Computed values

| formula | symmetry | system | functional | remark | ¹²¹Sb isotropic hyperfine parameter a [MHz] | axial component (A∥ − A_iso)/2 of the antimony-121 hyperfine tensor [MHz] |
|---|---|---|---|---|---|---|
| hafnium silicate (HfSiO₄) | I4₁/amd | substitutional Sb on the Hf site, charge 0, spin 1/2, about D2d symmetry, nucleus: Sb with 8 O at 2.15 to 2.32 Å, part of the defect and with the most spin | DD-PBE0 on HSE06 geometries | this charge is never the stable one; the isotropic part lacks core polarization | 21534 | 6.36 |
| diamond-cubic germanium | - | Sb–vacancy pair (E center), at the measured lattice, charge -1, spin 1, about C3v symmetry, nucleus: Sb with 3 Ge at 2.66 Å, part of the defect, 3.36 Å from the atom with the most spin | r2SCAN on HSE06 geometries | the ground state is unsure; probably depends on the cell's size; the isotropic part lacks core polarization; in a test radical the isotropic part was over 25% off the all-electron value | 15.1 | 0.17 |